First-principles data

* zircon-type O4SiZr, P incorporated on the Si sublattice neighboring H at an interstitial site: r2SCAN meta-GGA binding energy (positive if they attract) (P_Si(+1) + H_i(+1) → P_Si–H_i(+2)) -0.34 eV, binding energy (positive if they attract) (P_Si(+1) + H_i(-1) → P_Si–H_i(0)) 0.57 eV, binding energy (positive if they attract) (P_Si(-1) + H_i(-1) → P_Si–H_i(-2)) 0.16 eV